DFT results

According to HSE06, interstitial H near the GeO2/Ge(001) interface (6.3 Å into the Ge from interface 1, bonded to 2 Ge at charge +1, bonded to 1 Ge at charge -1) (remark: one site in one model; a metastable level; its depth differs with its charge; this method missed its lab check) has a transition level above valence band of Ge (0/-1) of 0.14 eV, a transition level below conduction band of Ge (0/-1) of 0.52 eV, a transition level above valence band of amorphous GeO2 (0/-1) of 3.67 eV and a transition level below conduction band of amorphous GeO2 (0/-1) of 1.52 eV.

According to HSE06, a Ge dangling bond (backed by two Ge and one O) with B in place of the Ge near the interface of Al2O3 on Ge(001) (top interface Al2O3/Ge(001), no. 1, 0.8 Å on the Ge side) (remark: one site in one model; the defect moves or rebonds away from this site; this method missed its lab check) has a transition level above valence band of Ge (0/-1) of 0.41 eV and a transition level above valence band of Ge (-1/-2) of 0.57 eV.

According to r²SCAN, a near-interface Ge dangling bond backed by three Ge, SiO2 on Ge(001) (0.7 angstroms inside the germanium from interface 1) (remark: one site in one model; one charge is only metastable; the same calculation in HSE06 failed its lab check on Si and SiC) has a transition level above valence band of Ge (0/-1) of -0.25 eV.